Calculated properties

| Crystal | Space group | Method | Volume [Å³/atom] |
|---|---|---|---|
| NaAmNb4O12 | I4/mmm, no. 139 | r2SCAN | 13.5 |
| Ba3ZrF10 | Cmcm, no. 63 | r2SCAN | 15.9 |
| LiBr3 | R-3m | r2SCAN+rVV10 | 27.6 |
| Fr2Tl2Pb | C2/c, no. 15 | r2SCAN | 47.6 |
| Mg2NiIn | P63/mmc, no. 194 | r2SCAN | 18.3 |
| Ti3NbPd | C2/m | r2SCAN | 16.6 |
| La3AuGe | P-1, no. 2 | r2SCAN | 30.1 |
| C12H16N6O2 | C2/c, no. 15 | r2SCAN+rVV10 | 9.0 |
| HfPd5In2 | I4/mmm | r2SCAN | 16.6 |
| YPd2Au6 | C2/m, no. 12 | r2SCAN | 17.8 |
| BaNiAuSn2 | P4/nmm, no. 129 | r2SCAN | 23.9 |
| CsErGeTe3 | P21/m | r2SCAN+rVV10 | 37.7 |
| LaNiAs | P-6m2, no. 187 | r2SCAN | 20.6 |
| RbAgPdCl6 | P312 | r2SCAN+rVV10 | 29.3 |
| YTaC2 | R-3m | r2SCAN | 13.2 |
| Ca2SnS4 | Pbam | r2SCAN | 22.9 |